First-principles data

r2SCAN run on amorphous indium gallium zinc oxide with an atomic ratio of In:Ga:Zn = 1:3:2, O atom (bonded to 1 In, 1 Ga and 1 Zn; 3.81 Å from the defect) at an O vacancy (charge 0; the missing O was bonded to 2 Ga and 1 Zn; nearest metals Ga at 1.5 Å, Ga at 1.5 Å, Zn at 2.0 Å, Ga at 2.9 Å and Zn at 3.5 Å) (remark: not checked against measurements; a learned potential made the glass; with the core hole its sign may differ) finished: O 1s BE shift (initial state only) vs. mean O BE of the defect-free film = -0.50 eV, change in the atom's initial-state O 1s binding energy on introducing the defect = -0.04 eV
r2SCAN run on amorphous InGaO_x (In/Ga = 1/1), O atom (bonded to 1 In and 2 Ga; 3.20 Å from the defect) at an O vacancy (charge +2; the missing O was bonded to 3 Ga; nearest metals Ga at 2.2 Å, Ga at 2.2 Å, Ga at 2.8 Å, Ga at 2.9 Å and Ga at 3.5 Å) (remark: not checked against measurements; a learned potential made the glass; without the cell's charged background, about 0.2 eV higher per unit of positive charge; with the core hole its sign may differ) finished: O 1s BE shift (initial state only) vs. mean O BE of the defect-free film = 0.52 eV, change in the atom's initial-state O 1s binding energy on introducing the defect = 0.19 eV
r2SCAN run on amorphous InZnO_x (In/Zn = 2/1), O atom (bonded to 2 In and 1 Zn; 2.77 Å from the defect) at two interstitial H from a split H2 (charge 0; as one H on metal and a hydroxyl; the metals nearest to either H are Zn at 1.6 Å, Zn at 1.7 Å, In at 2.6 Å, Zn at 2.6 Å and In at 2.6 Å) (remark: not checked against measurements; a learned potential made the glass; with the core hole its sign may differ) finished: O 1s BE shift (initial state only) vs. mean O BE of the defect-free film = 0.09 eV, change in the atom's initial-state O 1s binding energy on introducing the defect = 0.05 eV
r2SCAN run on amorphous indium gallium zinc oxide with an atomic ratio of In:Ga:Zn = 4:1:1, O atom (bonded to 4 In; 2.71 Å from the defect) at an O vacancy (charge +2; the missing O was bonded to 4 In; nearest metals In at 2.2 Å, In at 2.5 Å, In at 2.5 Å, In at 2.6 Å and In at 3.1 Å) (remark: not checked against measurements; a learned potential made the glass; without the cell's charged background, about 0.2 eV higher per unit of positive charge; with the core hole its sign may differ) finished: O 1s BE shift (initial state only) vs. mean O BE of the defect-free film = 0.57 eV, change in the atom's initial-state O 1s binding energy on introducing the defect = 0.57 eV
r2SCAN run on amorphous GaZnO_x (Ga/Zn = 1/5), O atom (of a hydroxyl; neighbours Ga at 1.84 Å (which has 4 O), Zn at 2.03 Å (4 O); H at 0.987 Å; 0.99 Å from the defect) at interstitial H (charge +1; as a hydroxyl; nearest metals Zn at 2.3 Å, Zn at 2.4 Å, Zn at 2.4 Å, Ga at 2.6 Å and Zn at 3.1 Å) (remark: not checked against measurements; a learned potential made the glass; includes a lasting rearrangement of the glass; without the cell's charged background, about 0.2 eV higher per unit of positive charge; with the core hole its sign may differ) finished: O 1s BE shift (initial state only) vs. mean O BE of the defect-free film = 0.36 eV, change in the atom's initial-state O 1s binding energy on introducing the defect = 1.19 eV
r2SCAN run on amorphous GaZnO_x (Ga/Zn = 1/2), O atom (bonded to 1 Ga and 2 Zn; 2.67 Å from the defect) at an O vacancy holding one H (charge -1; as H on metal; the missing O was bonded to 1 Ga and 2 Zn; nearest metals Zn at 1.4 Å, Ga at 1.6 Å, Zn at 2.3 Å, Zn at 3.2 Å and Zn at 3.3 Å) (remark: not checked against measurements; a learned potential made the glass; metals trap two of the electrons, and in HSE06 such forms are almost never as stable as charge +1; without the cell's charged background, about 0.2 eV higher per unit of positive charge; with the core hole its sign may differ) finished: O 1s BE shift (initial state only) vs. mean O BE of the defect-free film = -0.25 eV, change in the atom's initial-state O 1s binding energy on introducing the defect = -0.04 eV
r2SCAN run on amorphous indium gallium zinc oxide with an atomic ratio of In:Ga:Zn = 5:1:6, O atom (bonded to 2 In and 2 Zn; 2.95 Å from the defect) at interstitial H (charge -1; as H on metal; nearest metals Zn at 1.7 Å, Zn at 1.8 Å, Zn at 2.9 Å, Zn at 2.9 Å and In at 3.1 Å) (remark: not checked against measurements; a learned potential made the glass; usually not the lowest form at this charge; without the cell's charged background, about 0.2 eV higher per unit of positive charge; with the core hole its sign may differ) finished: O 1s BE shift (initial state only) vs. mean O BE of the defect-free film = -0.27 eV, change in the atom's initial-state O 1s binding energy on introducing the defect = -0.17 eV
r2SCAN run on amorphous indium gallium zinc oxide with an atomic ratio of In:Ga:Zn = 1:1:2, O atom (bonded to 3 In; to 2 In and 1 Zn without the defect; 3.77 Å from the defect) at an O vacancy (charge +2; the missing O was bonded to 1 Ga and 2 Zn; nearest metals Zn at 2.4 Å, Zn at 2.5 Å, Ga at 3.0 Å, Zn at 3.1 Å and Ga at 3.3 Å) (remark: not checked against measurements; a learned potential made the glass; without the cell's charged background, about 0.2 eV higher per unit of positive charge; with the core hole its sign may differ) finished: O 1s BE shift (initial state only) vs. mean O BE of the defect-free film = -0.32 eV, change in the atom's initial-state O 1s binding energy on introducing the defect = 0.45 eV
r2SCAN run on amorphous In-Ga oxide (In:Ga = 1:2), O vacancy (charge +2) (remark: not checked against measurements; a learned potential made the glass; without the cell's charged background, about 0.2 eV higher per unit of positive charge; with the core hole its sign may differ; some sites include a lasting rearrangement of the glass) finished: initial-state O 1s core-level shift (CLS) in binding energy versus the same atoms in the pristine host, averaged first over O within a 4 Å radius of the defect and then over 37 defect sites = 0.18 eV, lowest of 37 per-site averages of the initial-state O 1s XPS binding energy shift for oxygen within 4 Å of the defect, with respect to the same atoms in its absence = -0.07 eV, initial-state O 1s core-level shift (CLS) in binding energy, averaged over O within a 4 Å radius of the defect versus the same atoms in the pristine host, highest among 37 defect sites = 0.47 eV
r2SCAN run on amorphous InGaO_x (In/Ga = 3/1), O atom (bonded to 4 In; 3.46 Å from the defect) at an O vacancy holding one H (charge -1; as H on metal; the missing O was bonded to 4 In; nearest metals In at 1.7 Å, In at 2.3 Å, In at 2.4 Å, In at 2.7 Å and In at 3.2 Å) (remark: not checked against measurements; a learned potential made the glass; it may ionize in a larger cell; metals trap two of the electrons, and in HSE06 such forms are almost never as stable as charge +1; without the cell's charged background, about 0.2 eV higher per unit of positive charge; with the core hole its sign may differ) finished: O 1s BE shift (initial state only) vs. mean O BE of the defect-free film = 0.02 eV, change in the atom's initial-state O 1s binding energy on introducing the defect = -0.20 eV
r2SCAN run on amorphous InGaO_x (In/Ga = 1/5), O atom (bonded to 2 Ga; to 1 In and 2 Ga without the defect; 2.51 Å from the defect) at interstitial H (charge -1; as H on metal; nearest metals In at 1.7 Å, Ga at 2.3 Å, Ga at 2.7 Å, Ga at 2.9 Å and Ga at 3.0 Å) (remark: not checked against measurements; a learned potential made the glass; usually not the lowest form at this charge; includes a lasting rearrangement of the glass; without the cell's charged background, about 0.2 eV higher per unit of positive charge; with the core hole its sign may differ) finished: O 1s BE shift (initial state only) vs. mean O BE of the defect-free film = -0.94 eV, change in the atom's initial-state O 1s binding energy on introducing the defect = -0.66 eV
r2SCAN run on amorphous GaZnO_x (Ga/Zn = 2/1), O atom (bonded to 2 Ga and 2 Zn; 3.46 Å from the defect) at interstitial H (charge -1; as H on metal; nearest metals Ga at 1.6 Å, Ga at 2.0 Å, Ga at 2.5 Å, Ga at 3.1 Å and Zn at 3.4 Å) (remark: not checked against measurements; a learned potential made the glass; usually not the lowest form at this charge; without the cell's charged background, about 0.2 eV higher per unit of positive charge; with the core hole its sign may differ) finished: O 1s BE shift (initial state only) vs. mean O BE of the defect-free film = -0.23 eV, change in the atom's initial-state O 1s binding energy on introducing the defect = 0.03 eV
r2SCAN run on amorphous indium gallium zinc oxide with an atomic ratio of In:Ga:Zn = 2:1:3, O atom (bonded to 2 In, 1 Ga and 1 Zn; 3.12 Å from the defect) at interstitial H (charge -1; as a hydroxyl; nearest metals Zn at 2.3 Å, Zn at 2.4 Å, Zn at 2.5 Å, Zn at 2.6 Å and In at 2.8 Å) (remark: not checked against measurements; a learned potential made the glass; metals trap two of the electrons, and in HSE06 such forms are almost never as stable as charge +1; includes a lasting rearrangement of the glass; without the cell's charged background, about 0.2 eV higher per unit of positive charge; with the core hole its sign may differ) finished: O 1s BE shift (initial state only) vs. mean O BE of the defect-free film = 0.41 eV, change in the atom's initial-state O 1s binding energy on introducing the defect = 0.36 eV
r2SCAN run on amorphous indium gallium zinc oxide with an atomic ratio of In:Ga:Zn = 3:2:1, O atom (bonded to 3 In and 1 Zn; 3.20 Å from the defect) at an O vacancy holding one H (charge +1; as H on metal; the missing O was bonded to 1 In, 1 Ga and 2 Zn; nearest metals In at 2.0 Å, Zn at 2.1 Å, Zn at 2.3 Å, Ga at 2.5 Å and In at 3.6 Å) (remark: not checked against measurements; a learned potential made the glass; includes a lasting rearrangement of the glass; without the cell's charged background, about 0.2 eV higher per unit of positive charge; with the core hole its sign may differ) finished: O 1s BE shift (initial state only) vs. mean O BE of the defect-free film = 0.08 eV, change in the atom's initial-state O 1s binding energy on introducing the defect = 0.06 eV
r2SCAN run on amorphous In-Ga-Zn oxide (In:Ga:Zn = 1:2:1), O atom (bonded to 1 In and 3 Ga; 3.38 Å from the defect) at an O vacancy with one H 2.3 Å away (charge -1; as H on metal; the missing O was bonded to 1 In, 2 Ga and 1 Zn; the metals nearest to the vacant site are Ga at 1.6 Å, In at 1.7 Å, Ga at 2.5 Å, Zn at 2.6 Å and In at 3.7 Å) (remark: not checked against measurements; a learned potential made the glass; metals trap two of the electrons, and in HSE06 such forms are almost never as stable as charge +1; without the cell's charged background, about 0.2 eV higher per unit of positive charge; with the core hole its sign may differ) finished: O 1s BE shift (initial state only) vs. mean O BE of the defect-free film = 0.29 eV, change in the atom's initial-state O 1s binding energy on introducing the defect = -0.24 eV
PBEsol on HSE06 geometries run on amorphous Al2O3 on amorphous InGa3Zn2O8, model's only O atom bonded to two Al, one In and one Zn in the amorphous Al2O3 in a stack (remark: atoms' shifts narrowly missed their lab check; one small model of the interface) finished: O 1s binding energy shift in the initial-state approximation, relative to the average binding energy in the interior of the amorphous Al₂O₃ = 0.34 eV
r2SCAN run on amorphous indium gallium zinc oxide with an atomic ratio of In:Ga:Zn = 1:3:6, O atom (bonded to 1 Ga and 3 Zn; 3.84 Å from the defect) at an O vacancy holding two H (charge 0; as two H on metals; the missing O was bonded to 4 Zn; nearest metals Zn at 1.8 Å, Zn at 2.1 Å, Zn at 2.4 Å, Zn at 2.8 Å and Ga at 3.4 Å) (remark: not checked against measurements; a learned potential made the glass; with the core hole its sign may differ) finished: O 1s BE shift (initial state only) vs. mean O BE of the defect-free film = 0.45 eV, change in the atom's initial-state O 1s binding energy on introducing the defect = 0.05 eV
r2SCAN run on amorphous indium gallium zinc oxide with an atomic ratio of In:Ga:Zn = 2:1:1, O atom (bonded to 4 In; 2.87 Å from the defect) at an O vacancy holding two H (charge 0; as two H on metals; the missing O was bonded to 1 In, 2 Ga and 1 Zn; nearest metals Ga at 1.7 Å, Zn at 1.8 Å, In at 2.2 Å, Ga at 3.1 Å and In at 3.7 Å) (remark: not checked against measurements; a learned potential made the glass; with the core hole its sign may differ) finished: O 1s BE shift (initial state only) vs. mean O BE of the defect-free film = -0.03 eV, change in the atom's initial-state O 1s binding energy on introducing the defect = 0.12 eV
r2SCAN run on am-Ga₂O₃, O atom (bonded to 3 Ga; 2.94 Å from the defect) at an O vacancy holding two H (charge +2; as one H on metal and a hydroxyl; the missing O was bonded to 3 Ga; nearest metals Ga at 1.8 Å, Ga at 1.9 Å, Ga at 2.3 Å, Ga at 3.0 Å and Ga at 3.7 Å) (remark: not checked against measurements; a learned potential made the glass; without the cell's charged background, about 0.2 eV higher per unit of positive charge; with the core hole its sign may differ) finished: O 1s BE shift (initial state only) vs. mean O BE of the defect-free film = 0.66 eV, change in the atom's initial-state O 1s binding energy on introducing the defect = 0.44 eV
r2SCAN run on InGaZnO₄ (amorphous, quench rate = 3 K/ps), O atom (bonded to 2 Ga and 1 Zn; 3.79 Å from the defect) at an O vacancy with one H 2.9 Å away (charge -1; as H on metal; the missing O was bonded to 3 In; the metals nearest to the vacant site are In at 1.9 Å, In at 1.9 Å, In at 2.0 Å, Zn at 2.9 Å and Ga at 3.5 Å) (remark: not checked against measurements; a learned potential made the glass; metals trap two of the electrons, and in HSE06 such forms are almost never as stable as charge +1; includes a lasting rearrangement of the glass; without the cell's charged background, about 0.2 eV higher per unit of positive charge; with the core hole its sign may differ) finished: O 1s BE shift (initial state only) vs. mean O BE of the defect-free film = 0.06 eV, change in the atom's initial-state O 1s binding energy on introducing the defect = -0.25 eV
r2SCAN run on amorphous InZnO_x (In/Zn = 1/2), O atom (of a hydroxyl; neighbours Zn at 1.96 Å (which has 4 O), Zn at 2.18 Å (5 O), In at 2.28 Å (6 O); H at 1.000 Å; 1.0 Å from the defect) at interstitial H (charge -1; as a hydroxyl; nearest metals Zn at 2.5 Å, Zn at 2.7 Å, In at 2.8 Å, Zn at 2.8 Å and In at 3.1 Å) (remark: not checked against measurements; a learned potential made the glass; it may ionize in a larger cell; metals trap two of the electrons, and in HSE06 such forms are almost never as stable as charge +1; includes a lasting rearrangement of the glass; without the cell's charged background, about 0.2 eV higher per unit of positive charge; with the core hole its sign may differ) finished: O 1s BE shift (initial state only) vs. mean O BE of the defect-free film = 0.55 eV, change in the atom's initial-state O 1s binding energy on introducing the defect = 0.17 eV
r2SCAN run on amorphous InZnO_x (In/Zn = 1/3), O atom (bonded to 4 Zn; 2.66 Å from the defect) at an O vacancy with one H 2.5 Å away (charge -1; as H on metal; the missing O was bonded to 1 In and 3 Zn; the metals nearest to the vacant site are Zn at 1.5 Å, Zn at 1.7 Å, In at 2.1 Å, Zn at 2.1 Å and Zn at 3.1 Å) (remark: not checked against measurements; a learned potential made the glass; it may ionize in a larger cell; metals trap two of the electrons, and in HSE06 such forms are almost never as stable as charge +1; without the cell's charged background, about 0.2 eV higher per unit of positive charge; with the core hole its sign may differ) finished: O 1s BE shift (initial state only) vs. mean O BE of the defect-free film = -0.10 eV, change in the atom's initial-state O 1s binding energy on introducing the defect = 0.26 eV
r2SCAN run on amorphous GaZnO_x (Ga/Zn = 1/1), O atom (bonded to 1 Ga and 2 Zn; 3.33 Å from the defect) at an O vacancy holding one H (charge -1; as H on metal; the missing O was bonded to 2 Ga and 1 Zn; nearest metals Ga at 1.4 Å, Ga at 2.0 Å, Zn at 2.0 Å, Ga at 3.3 Å and Ga at 3.5 Å) (remark: not checked against measurements; a learned potential made the glass; metals trap two of the electrons; includes a lasting rearrangement of the glass; without the cell's charged background, about 0.2 eV higher per unit of positive charge; with the core hole its sign may differ) finished: O 1s BE shift (initial state only) vs. mean O BE of the defect-free film = -0.30 eV, change in the atom's initial-state O 1s binding energy on introducing the defect = -0.17 eV
r2SCAN run on amorphous indium gallium zinc oxide with an atomic ratio of In:Ga:Zn = 4:2:3, O atom (bonded to 1 In, 1 Ga and 1 Zn; 3.85 Å from the defect) at an O vacancy holding one H (charge -1; as H on metal; the missing O was bonded to 1 In, 1 Ga and 2 Zn; nearest metals Ga at 1.7 Å, Zn at 1.9 Å, Zn at 1.9 Å, In at 2.6 Å and Ga at 3.2 Å) (remark: not checked against measurements; a learned potential made the glass; metals trap two of the electrons, and in HSE06 such forms are almost never as stable as charge +1; without the cell's charged background, about 0.2 eV higher per unit of positive charge; with the core hole its sign may differ) finished: O 1s BE shift (initial state only) vs. mean O BE of the defect-free film = -0.20 eV, change in the atom's initial-state O 1s binding energy on introducing the defect = 0.01 eV
r2SCAN run on amorphous InZnO_x (In/Zn = 1/5), O atom (bonded to 4 Zn; 3.64 Å from the defect) at interstitial H (charge -1; as a hydroxyl; nearest metals Zn at 2.4 Å, Zn at 2.4 Å, Zn at 2.6 Å, Zn at 2.8 Å and In at 2.9 Å) (remark: not checked against measurements; a learned potential made the glass; it may ionize in a larger cell; metals trap two of the electrons, and in HSE06 such forms are almost never as stable as charge +1; without the cell's charged background, about 0.2 eV higher per unit of positive charge; with the core hole its sign may differ) finished: O 1s BE shift (initial state only) vs. mean O BE of the defect-free film = 0.31 eV, change in the atom's initial-state O 1s binding energy on introducing the defect = 0.11 eV
r2SCAN run on amorphous In-Ga-Zn oxide (In:Ga:Zn = 10:1:1), O atom (bonded to 3 In; 2.11 Å from the defect) at an O vacancy (charge +2; the missing O was bonded to 2 In and 1 Zn; nearest metals Zn at 1.7 Å, In at 2.5 Å, In at 2.6 Å, In at 3.4 Å and In at 3.5 Å) (remark: not checked against measurements; a learned potential made the glass; without the cell's charged background, about 0.2 eV higher per unit of positive charge; with the core hole its sign may differ) finished: O 1s BE shift (initial state only) vs. mean O BE of the defect-free film = 0.11 eV, change in the atom's initial-state O 1s binding energy on introducing the defect = 0.56 eV
r2SCAN run on amorphous indium gallium zinc oxide with an atomic ratio of In:Ga:Zn = 1:4:1, O atom (bonded to 2 In, 1 Ga and 1 Zn; 2.97 Å from the defect) at an O vacancy (charge 0; the missing O was bonded to 2 Ga and 1 Zn; nearest metals Zn at 1.3 Å, Ga at 1.5 Å, Ga at 2.9 Å, Ga at 3.2 Å and Ga at 3.3 Å) (remark: not checked against measurements; a learned potential made the glass; with the core hole its sign may differ) finished: O 1s BE shift (initial state only) vs. mean O BE of the defect-free film = 0.23 eV, change in the atom's initial-state O 1s binding energy on introducing the defect = 0.12 eV
r2SCAN run on amorphous InZnO_x (In/Zn = 1/1), O atom (bonded to 2 In and 2 Zn; 2.66 Å from the defect) at interstitial H (charge +1; as a hydroxyl; nearest metals Zn at 2.5 Å, Zn at 2.5 Å, In at 2.7 Å, In at 3.0 Å and In at 3.0 Å) (remark: not checked against measurements; a learned potential made the glass; without the cell's charged background, about 0.2 eV higher per unit of positive charge; with the core hole its sign may differ) finished: O 1s BE shift (initial state only) vs. mean O BE of the defect-free film = 0.14 eV, change in the atom's initial-state O 1s binding energy on introducing the defect = 0.07 eV
r2SCAN run on amorphous indium gallium zinc oxide with an atomic ratio of In:Ga:Zn = 1:1:4, O atom (bonded to 2 In and 1 Zn; to 2 In and 2 Zn without the defect; 2.67 Å from the defect) at an O vacancy holding two H (charge +2; as one H on metal and a hydroxyl; the missing O was bonded to 1 In, 1 Ga and 2 Zn; nearest metals Ga at 1.9 Å, Zn at 2.0 Å, In at 2.6 Å, Ga at 3.3 Å and Zn at 3.5 Å) (remark: not checked against measurements; a learned potential made the glass; the structure isn't a minimum in HSE06; without the cell's charged background, about 0.2 eV higher per unit of positive charge; with the core hole its sign may differ) finished: O 1s BE shift (initial state only) vs. mean O BE of the defect-free film = 0.71 eV, change in the atom's initial-state O 1s binding energy on introducing the defect = -0.09 eV
r2SCAN run on amorphous GaZnO_x (Ga/Zn = 5/1), O atom (bonded to 3 Ga; 3.76 Å from the defect) at interstitial H (charge +1; as a hydroxyl; nearest metals Ga at 2.4 Å, Ga at 2.4 Å, Ga at 2.8 Å, Zn at 2.9 Å and Ga at 3.0 Å) (remark: not checked against measurements; a learned potential made the glass; without the cell's charged background, about 0.2 eV higher per unit of positive charge; with the core hole its sign may differ) finished: O 1s BE shift (initial state only) vs. mean O BE of the defect-free film = -0.29 eV, change in the atom's initial-state O 1s binding energy on introducing the defect = 0.00 eV
r2SCAN run on amorphous In-Zn oxide (In:Zn = 5:1), O atom (bonded to 4 In; 3.09 Å from the defect) at interstitial H (charge -1; as a hydroxyl; nearest metals In at 2.7 Å, In at 2.7 Å, In at 2.9 Å, In at 3.3 Å and In at 3.3 Å) (remark: not checked against measurements; a learned potential made the glass; metals trap two of the electrons, and in HSE06 such forms are almost never as stable as charge +1; includes a lasting rearrangement of the glass; without the cell's charged background, about 0.2 eV higher per unit of positive charge; with the core hole its sign may differ) finished: O 1s BE shift (initial state only) vs. mean O BE of the defect-free film = -0.17 eV, change in the atom's initial-state O 1s binding energy on introducing the defect = 0.04 eV
r2SCAN run on amorphous indium gallium zinc oxide with an atomic ratio of In:Ga:Zn = 3:1:1, O atom (bonded to 3 In and 1 Zn; 2.99 Å from the defect) at interstitial H (charge -1; as a hydroxyl; nearest metals Zn at 2.4 Å, Zn at 2.7 Å, In at 2.7 Å, In at 2.9 Å and In at 2.9 Å) (remark: not checked against measurements; a learned potential made the glass; metals trap two of the electrons, and in HSE06 such forms are almost never as stable as charge +1; includes a lasting rearrangement of the glass; without the cell's charged background, about 0.2 eV higher per unit of positive charge; with the core hole its sign may differ) finished: O 1s BE shift (initial state only) vs. mean O BE of the defect-free film = -0.20 eV, change in the atom's initial-state O 1s binding energy on introducing the defect = 0.02 eV